Sn3Ge2Si3 in Pmm2, #25, point defect Ge_{Sn}[0] (site 2 of 3), 32-atom cell / DFT-HSE06 / computed E_gap (HOMO-LUMO): 0.078 eV
Ga4Al4N7P in Cm, #8, point defect V_{N}[0] (site 7 of 7), 32-atom cell / DFT-r2SCAN / computed E_gap (HOMO-LUMO): 0.000 eV
pilsenite (Bi4Te3) in R-3m, #166, point defect Au_{Bi} (6-fold site), 1 in 16 / r²SCAN0 (remark: doubtful) / computed E_gap (HOMO-LUMO): 0.000 eV
Ge8S3Se4Te in Cm, #8, point defect Br_{Se} (site 2 of 4), 1 in 12 / DFT-PBEsol / computed E_gap (HOMO-LUMO): 0.000 eV
Ni2GeO4 in Fd-3m, Cr substituting for Ni, 1 in 8 / HISS / computed E_gap (HOMO-LUMO): 0.292 eV / total magnetization of the cell: 18 μ_B / maximum spin magnetic moment on a single atom: 3.288 μ_B
AuRhO2 in P6_3/mmc, #194, point defect Au_{Rh}[0], 32-atom cell / r²SCAN+D3(BJ) (remark: doubtful: the moment doesn't fit the electron count, so bands are partly filled on this k-mesh) / computed E_gap (HOMO-LUMO): 0.000 eV
SiGe in P-6m2, neutral Ge vacancy (site 1 of 3), 36-atom cell / DFT-r2SCAN (remark: doubtful: the moment doesn't fit the electron count, so bands are partly filled on this k-mesh) / computed E_gap (HOMO-LUMO): 0.000 eV
Bi2Si3O9 in P6_3/m, #176, point defect Er_{Bi}, 1 in 4 / DFT-HSE06 / computed E_gap (HOMO-LUMO): 5.018 eV / total magnetization of the cell: 3 μ_B / maximum spin magnetic moment on a single atom: 2.959 μ_B
cubic double perovskite Sr2AlNbO6, point defect In_{Sr}, 1 in 8 / DD-r²SCANH / computed E_gap (HOMO-LUMO): 2.062 eV / total magnetization of the cell: 1 μ_B / maximum spin magnetic moment on a single atom: 0.509 μ_B
CsHSe in R3m, #160, point defect H_{i}[0], 36-atom cell / RS-DDH / computed E_gap (HOMO-LUMO): 3.146 eV / total magnetization of the cell: 1 μ_B / maximum spin magnetic moment on a single atom: 0.519 μ_B
C40 CrSi2 in P6222, Cd substituting for Si, 4.17% Cd / DFT-r2SCAN / computed E_gap (HOMO-LUMO): 0.000 eV
chalcopyrite ZnSnP2 in I-42d, #122, vanadium substitutional on tin, 1 in 8 / DFT-HSE06 / computed E_gap (HOMO-LUMO): 0.856 eV / total magnetization of the cell: 1 μ_B / maximum spin magnetic moment on a single atom: 1.194 μ_B